First-principles data

InAlP₂:C (space group P-4m2) with C substituting 3.12% of P, [C_P] = 6.8×10²⁰ cm⁻³, ordered alloy, periodic array of neutral dopants, at the undoped r2SCAN lattice, site symmetry mm2 | DFT (r2SCAN) (remark: not checked against measurements) | average C nearest-neighbor distance: 2.120 angstrom | minimum nearest-neighbour distance of C: 2.004 angstrom | maximum nearest-neighbour distance of C: 2.236 angstrom | C off-centering distance: 0.05 angstrom | mean nearest-neighbour distance at the substitution site in the pristine host: 2.463 angstrom